compound & symmetry & case & theory & result \\
\hline
Pd4PtAg4 & I4/mmm & +2% uniaxial strain along [001] & TM & D(E) averaged from about 0.2 eV below to about 0.2 eV above E_F 0.516 states/eV per atom; strain energy per atom 1.518 meV atom⁻¹; σ (uniaxial, tension positive) 1.707 GPa \\
Nb3Te2 & I4/mmm, No. 139 & under biaxial strain of +2% in the (001) plane, other dimensions fixed & r2SCAN+D3(BJ) & D(E) averaged from about 0.2 eV below to about 0.2 eV above E_F 0.500 states/eV per atom; average in-plane stress (tensile positive) 5.306 GPa \\
Ti2TaNbN4 & P3m1, No. 156 & - & optB88-vdW & D(E) averaged from about 0.2 eV below to about 0.2 eV above E_F 0.417 states/eV per atom \\
La2OsPd & Amm2, No. 38 & - & HISS & D(E) averaged from about 0.2 eV below to about 0.2 eV above E_F 0.313 states/eV per atom; mean Fermi speed 5.163 10⁵ m/s \\
Ge3C & R3m, No. 160 & uniaxial [11-20] strain of -2.25% & optB88-vdW & D(E) averaged from about 0.2 eV below to about 0.2 eV above E_F 0.146 states/eV per atom \\
AlNb2B6 & P6/mmm & - & HSEsol & D(E) averaged from about 0.2 eV below to about 0.2 eV above E_F 0.203 states/eV per atom \\
HfCoZn & Cmcm, No. 63 & - & HSE & D(E) averaged from about 0.2 eV below to about 0.2 eV above E_F 0.355 states/eV per atom \\
C2GeSi2 & R-3m, No. 166 & - & TM & D(E) averaged from about 0.2 eV below to about 0.2 eV above E_F 0.190 states/eV per atom \\
AgGeBi & P3m1 & - & GGA-PBEsol & D(E) averaged from about 0.2 eV below to about 0.2 eV above E_F 0.422 states/eV per atom; mean Fermi speed 8.543 10⁵ m/s \\
SrCdSi & I-4m2 & - & HSE & D(E) averaged from about 0.2 eV below to about 0.2 eV above E_F 0.400 states/eV per atom; polycrystalline shear modulus in the Voigt-Reuss-Hill approximation 26.75 GPa; E_VRH 67.37 GPa; elastic modulus C11 71.01 GPa; elastic modulus C12 36.20 GPa; elastic modulus C13 24.13 GPa \\
WPt2 & Immm, No. 71 & uniaxial [100] strain of -2.25% & HSE & D(E) averaged from about 0.2 eV below to about 0.2 eV above E_F 0.426 states/eV per atom; mean Fermi speed 7.040 10⁵ m/s \\
W (tungsten) & Cccm, No. 66 & - & GGA-PBEsol & D(E) averaged from about 0.2 eV below to about 0.2 eV above E_F 0.971 states/eV per atom \\